Simulation summary

Cd1 Se1 Te2 Zn2 [No. 3], [010] axis strained by +2.4%, remaining dimensions unchanged / DFT-LDA (remark: without LO-TO splitting) / highest Γ-point phonon frequency: 198 cm-1
Dy2CuAu [Fm-3m], +3% shear strain between [110] and [001] / r²SCAN / magnetic moment: 2.42 Bohr magnetons per atom
Ag2 Cd1 S2 Se2 Sn1 [No. 6] / HSE (remark: doubtful: the gap is so narrow that the bands may be inverted) / harmonic mean of the directional hole effective masses: 0.247 m₀
Ag1 Cu1 Ga2 Se4 [No. 121] / HSE / volume: 23.5 Å^3/atom
molybdenum monoarsenide [No. 187] / GGA-PBEsol / C33: 418.7 GPa / C44: 162.0 GPa / ω_max(Γ) of the simulation cell: 297.4 cm-1 / Poisson's ratio νH in the Hill approximation: 0.260 / polycrystalline longitudinal elastic wave velocity vl: 6.317 km/s / transverse sound velocity vt of the polycrystalline aggregate: 3.600 km/s
Nb1 V3 W2 [No. 156] / HSE / calculated band gap: 0.00 eV
Al3PAs2 [I-4m2] / PET-MAD-S 1.6 (machine-learned potential) / compression modulus: 71 GPa
Ba1 Co1 Rh1 Sb2 [No. 119] / r²SCAN / lowest optical phonon frequency at Γ (imaginary shown as negative): 51.38 cm-1
As1 Au1 Ba2 [No. 160] / DFT-LDA / volume: 34.9 Å^3/atom
Ga1 O6 Sc1 Zn3 [No. 160] / PET-MAD-S 1.6+D3(BJ) (machine-learned potential) (remark: without LO-TO splitting) / highest Γ-point phonon frequency: 667 cm-1
RuNO2F6 [Cmmm] / rVV10 / volume: 13.0 Å^3/atom
Ag1 Lu1 Pd2 [No. 123] / PET-OMat-S (machine-learned potential) / heat of formation: -0.77 eV atom⁻¹